Calculated properties

formula & symmetry & case & functional & longitudinal modulus M passed to AMSET [GPa] \\
\hline
LaTiSbO6 & P312 & temperature: 300, carriers: electrons, doping: 19 & strained cells' stresses (r2SCAN+rVV10) & 224 \\